DFT results

compound & symmetry & functional & result \\
\hline
ordered ScIn$_{0.5}$Al$_{0.5}$ & Cmmm & r2SCAN meta-GGA & Sc-site V$_{zz}$ 0.79 ×10²¹ V/m²; η of the EFG at Sc 0.14; Sc quadrupolar coupling constant C$_{Q}$ (absolute value) 4.18 MHz; frequency of the uppermost Sc NQR line 0.895 MHz; In-site V$_{zz}$ -12.6 ×10²¹ V/m²; η of the EFG at In 0.21 \\
Mg2CoNb2O8 & C2/c & r2SCAN+U & average electron effective mass 3.80 m₀ \\
Tb3Co11B4 & P6/mmm & r2SCAN meta-GGA & magnetic moment at the boron sites with 4f moments omitted -0.03 Bohr magnetons \\
TiNbC & P3m1 & r2SCAN meta-GGA & CIE L* 76; a* value 0.00; b* value 5; CIELAB chroma C* 5 \\
AgCo(SO$_{4}$)$_{2}$ & C2/m & r2SCAN+U & max. atomic-sphere spin moment m$_{s}$ 2.64 Bohr magnetons \\
Ra$_{3}$Si$_{2}$B$_{6}$O$_{16}$ & P$\bar{1}$ & r2SCAN meta-GGA & per-atom electron population of the occupied Si(3p) states 1.0; centroid of the occupied Si 3p PDOS (E$_{VBM}$ = 0) -5.18 eV; per-atom electron population of the occupied B(2p) states 1.1; centroid of the occupied B 2p PDOS (E$_{VBM}$ = 0) -5.45 eV; per-atom electron population of the occupied O(2p) states 5.1; centroid of the occupied O 2p PDOS (E$_{VBM}$ = 0) -3.06 eV \\
C3H9AlCl3P & P21/m & r2SCAN+rVV10 & cell volume per atom 13.1 Å^3/atom \\
GeIrSe$_{4}$ & C2/m & r2SCAN+rVV10 & per-atom electron population of the occupied Ge(4s) states 1.4; occupied Ge 4s band center relative to the Fermi level -8.51 eV; per-atom electron population of the occupied Ge(4p) states 2.3; per-atom electron population of the occupied Ir(5d) states 7.6; occupied Ir 5d band center relative to the Fermi level -2.77 eV; per-atom electron population of the occupied Se(4p) states 4.3 \\